Calculated properties

AlGeS3 (P-31m) | PET-OMAD-S+D3(BJ) (machine-learned potential) | G_VRH 19.61 GPa | aggregate Young's modulus Y (VRH) 50.80 GPa | C11 156.9 GPa | C12 38.56 GPa | C13 7.37 GPa | C33 40.08 GPa
P₆PdSr (C2/m, #12) | PET-OMat-S (machine-learned potential) | G_VRH 20.04 GPa | aggregate Young's modulus Y (VRH) 51.40 GPa | polycrystalline Poisson's ratio ν (Hill average) 0.282 | isotropic aggregate VP 4.322 km s⁻¹ | transverse elastic wave velocity in the polycrystal 2.380 km s⁻¹ | Debye temperature from elastic constants 280.6 K
Br₄Cl₂CsLiTe (C2, #5) | PBEsol | G_VRH 4.33 GPa | aggregate Young's modulus Y (VRH) 11.57 GPa | polycrystalline Poisson's ratio ν (Hill average) 0.337 | isotropic aggregate VP 2.278 km s⁻¹ | transverse elastic wave velocity in the polycrystal 1.128 km s⁻¹
Co₄PdPt₃ (P6̄m2, #187) | MACE-MPA-0 (machine-learned potential) | G_VRH 89.16 GPa | aggregate Young's modulus Y (VRH) 234.4 GPa | C11 352.9 GPa | C12 169.9 GPa | C13 126.7 GPa | C33 348.0 GPa
Au₂CdLaZn₂ (C2/m, #12), in the unit cell of MgLaAu₂Zn₂ | SevenNet-l3i5 (machine-learned potential) | G_VRH 11.14 GPa | aggregate Young's modulus Y (VRH) 31.88 GPa | polycrystalline Poisson's ratio ν (Hill average) 0.431 | isotropic aggregate VP 3.005 km s⁻¹ | transverse elastic wave velocity in the polycrystal 1.046 km s⁻¹ | Debye temperature from elastic constants 128.1 K
Ga₁₂Nb (Im3̄, #204) | PET-OMat-S (machine-learned potential) | G_VRH 16.39 GPa | aggregate Young's modulus Y (VRH) 45.26 GPa | C11 82.54 GPa | C12 53.77 GPa | C44 17.88 GPa | polycrystalline Poisson's ratio ν (Hill average) 0.381
LuMn₆Se₈ (Fm3̄m, #225) | PET-OMat-S (machine-learned potential) (remark: not the ground state) | G_VRH 10.94 GPa | aggregate Young's modulus Y (VRH) 29.86 GPa | C11 52.86 GPa | C12 28.90 GPa | C44 10.29 GPa | polycrystalline Poisson's ratio ν (Hill average) 0.365
CdLi₂SiTe₄ (P1, #1) | SevenNet-0 (machine-learned potential) | G_VRH 6.98 GPa | aggregate Young's modulus Y (VRH) 17.95 GPa | polycrystalline Poisson's ratio ν (Hill average) 0.286 | isotropic aggregate VP 2.268 km s⁻¹ | transverse elastic wave velocity in the polycrystal 1.241 km s⁻¹ | Debye temperature from elastic constants 131.9 K
ScAgO2 (P63/mmc), on the lattice of LuAgO2 | PET-MAD-S 1.6 (machine-learned potential) | G_VRH 41.08 GPa | aggregate Young's modulus Y (VRH) 104.9 GPa | C11 140.9 GPa | C12 28.92 GPa | C13 38.56 GPa | C33 229.2 GPa
As₂GeHf₆ (P3, #143) | PET-MAD-S 1.6 (machine-learned potential) | G_VRH 64.03 GPa | aggregate Young's modulus Y (VRH) 165.3 GPa | max. Γ phonon freq. (computed cell) 281.0 1/cm | E − E(P6̄2m order, 50% unlike pairs) -0.431 meV per atom | polycrystalline Poisson's ratio ν (Hill average) 0.290 | isotropic aggregate VP 4.172 km s⁻¹
NbRh (Pmma) | PET-OMAD-S (machine-learned potential) | G_VRH 59.65 GPa | aggregate Young's modulus Y (VRH) 163.8 GPa | polycrystalline Poisson's ratio ν (Hill average) 0.373 | isotropic aggregate VP 5.268 km s⁻¹ | transverse elastic wave velocity in the polycrystal 2.372 km s⁻¹ | Debye temperature from elastic constants 320.6 K
Cu₂S₂SeSn (Cmc2₁, #36) | r²SCAN | G_VRH 27.33 GPa | aggregate Young's modulus Y (VRH) 72.45 GPa | polycrystalline Poisson's ratio ν (Hill average) 0.326 | isotropic aggregate VP 4.545 km s⁻¹ | transverse elastic wave velocity in the polycrystal 2.312 km s⁻¹ | Debye temperature from elastic constants 279.4 K
Al₄CuTi₅ (P4/mmm, #123) | EAM (force field) | G_VRH 25.78 GPa | aggregate Young's modulus Y (VRH) 69.56 GPa | C11 134.2 GPa | C12 44.73 GPa | C13 64.96 GPa | C33 83.66 GPa
AlMnSn (P4/nmm, #129) | PET-OMat-S (machine-learned potential) | G_VRH 50.71 GPa | aggregate Young's modulus Y (VRH) 124.8 GPa | C11 127.2 GPa | C12 68.18 GPa | C13 28.93 GPa | C33 189.0 GPa
CdTe (R3m, #160) | PET-OMat-S (machine-learned potential) | G_VRH 13.02 GPa | aggregate Young's modulus Y (VRH) 34.54 GPa | C11 51.88 GPa | C12 26.54 GPa | C13 20.47 GPa | C33 59.05 GPa [experimental value: CdTe (F-43m): shear modulus 14.2 GPa, Young's modulus 38 GPa (polycrystal, 298 K)]
Fe₃InMg₂ (R3̄m, #166) | PET-OMat-S (machine-learned potential) | G_VRH 42.87 GPa | aggregate Young's modulus Y (VRH) 110.1 GPa | C11 147.3 GPa | C12 65.39 GPa | C13 51.34 GPa | C33 134.7 GPa
CdZn3Se3Te (R3m) | PET-OMAD-S (machine-learned potential) | G_VRH 21.85 GPa | aggregate Young's modulus Y (VRH) 57.87 GPa | C11 88.20 GPa | C12 39.33 GPa | C13 34.69 GPa | C33 100.7 GPa
HfRu₂Ti₂V₂Zr (P4̄m2, #115) | r²SCAN (remark: not the ground state; doubtful) | G_VRH 73.93 GPa | aggregate Young's modulus Y (VRH) 191.5 GPa | C11 250.1 GPa | C12 120.0 GPa | C13 97.31 GPa | C33 274.4 GPa
CdIn₂Zr₅ (I4/mmm, #139) | PET-OMat-S (machine-learned potential) | G_VRH 41.49 GPa | aggregate Young's modulus Y (VRH) 108.1 GPa | C11 127.2 GPa | C12 74.99 GPa | C13 71.49 GPa | C33 133.3 GPa
LuI3O9 (P21/c) | CHGNet 0.3.0 (machine-learned potential) | G_VRH 9.57 GPa | aggregate Young's modulus Y (VRH) 23.83 GPa | polycrystalline Poisson's ratio ν (Hill average) 0.245 | isotropic aggregate VP 2.253 km s⁻¹ | transverse elastic wave velocity in the polycrystal 1.309 km s⁻¹ | Debye temperature from elastic constants 171.6 K
RbGaAsH (P63mc) | MACE-MPA-0+D3(BJ) (machine-learned potential) | G_VRH 20.35 GPa | aggregate Young's modulus Y (VRH) 50.70 GPa | C11 65.65 GPa | C12 27.56 GPa | C13 17.74 GPa | C33 47.94 GPa
AgAlS2 (P42/m) | PET-MAD-S 1.6 (machine-learned potential) | G_VRH 6.17 GPa | aggregate Young's modulus Y (VRH) 15.34 GPa | C11 17.10 GPa | C12 -0.35 GPa | C13 3.93 GPa | C33 57.37 GPa
MoPt7 (I4/mmm) | EAM (force field) | G_VRH 54.32 GPa | aggregate Young's modulus Y (VRH) 152.1 GPa | C11 302.1 GPa | C12 227.0 GPa | C13 231.2 GPa | C33 301.7 GPa
Y2NiZn3 (Pmm2) | MACE-MPA-0 (machine-learned potential) | G_VRH 26.87 GPa | aggregate Young's modulus Y (VRH) 70.23 GPa | polycrystalline Poisson's ratio ν (Hill average) 0.307 | isotropic aggregate VP 3.993 km s⁻¹ | transverse elastic wave velocity in the polycrystal 2.108 km s⁻¹ | Debye temperature from elastic constants 259.4 K
CLu₂N₂O₂ (P3̄m1, #164) | MACE-MPA-0 (machine-learned potential) | G_VRH 50.23 GPa | aggregate Young's modulus Y (VRH) 135.6 GPa | C11 206.6 GPa | C12 118.1 GPa | C13 95.06 GPa | C33 348.2 GPa
AgFPbTe (P4/nmm, #129) | r²SCAN | G_VRH 19.71 GPa | aggregate Young's modulus Y (VRH) 52.95 GPa | C11 92.82 GPa | C12 40.46 GPa | C13 45.08 GPa
AlBa₆PbSb (P6̄, #174) | PET-OMat-S (machine-learned potential) | G_VRH 10.58 GPa | aggregate Young's modulus Y (VRH) 27.08 GPa | C11 34.62 GPa | C12 18.51 GPa | C13 12.03 GPa | C33 31.46 GPa
Ag₂Ga₂La₃NiSn (Imm2, #44) | MACE-MPA-0 (machine-learned potential) | G_VRH 25.01 GPa | aggregate Young's modulus Y (VRH) 65.51 GPa | max. Γ phonon freq. (computed cell) 168.6 1/cm | energy per atom referenced to the Amm2 atomic arrangement 1.073 meV per atom | polycrystalline Poisson's ratio ν (Hill average) 0.309 | isotropic aggregate VP 3.490 km s⁻¹
Al₄GaP₄Sb (R3m, #160) | PET-OMAD-S (machine-learned potential) | G_VRH 35.46 GPa | aggregate Young's modulus Y (VRH) 91.62 GPa | C11 123.6 GPa | C12 52.15 GPa | C13 41.06 GPa | C33 145.2 GPa
Hf₄SSe₃ (C2, #5) | PBEsol | G_VRH 87.15 GPa | aggregate Young's modulus Y (VRH) 218.3 GPa | polycrystalline Poisson's ratio ν (Hill average) 0.252 | isotropic aggregate VP 4.855 km s⁻¹ | transverse elastic wave velocity in the polycrystal 2.795 km s⁻¹ | Debye temperature from elastic constants 350.7 K
AgGdOTe (P4/nmm, #129) | PBEsol | G_VRH 37.96 GPa | aggregate Young's modulus Y (VRH) 97.80 GPa | C11 144.4 GPa | C12 58.11 GPa | C13 50.73 GPa | C33 98.99 GPa
AlV₅ (C2/m, #12) | PET-OMat-S (machine-learned potential) | G_VRH 36.29 GPa | aggregate Young's modulus Y (VRH) 101.1 GPa | polycrystalline Poisson's ratio ν (Hill average) 0.393 | isotropic aggregate VP 6.039 km s⁻¹ | transverse elastic wave velocity in the polycrystal 2.535 km s⁻¹ | Debye temperature from elastic constants 355.8 K